CoSi (space group #198), phosphorus trapped by the silicon vacancy, P coordination: 7 Co + 6 Si
functional: r²SCAN+rVV10 on rescaled r²SCAN geometries
remark: not checked against measurements
binding energy of interstitial P to the vacancy (positive if they attract, without zero-point energy): 8.34 eV
binding energy of interstitial P to the vacancy (positive if they attract, with zero-point energy from r2SCAN): 8.36 eV

ZrSi2 (space group Cmcm), P trapped at a vacancy of Zr, P next to 2 Si and 5 Zr, one Si atom moved from its own site to a site of Zr
functional: PBEsol on rescaled r²SCAN geometries
remark: not checked against measurements
binding energy of interstitial P to the vacancy (positive if they attract, without zero-point energy): 2.58 eV
binding energy of interstitial P to the vacancy (positive if they attract, with zero-point energy from r2SCAN): 2.57 eV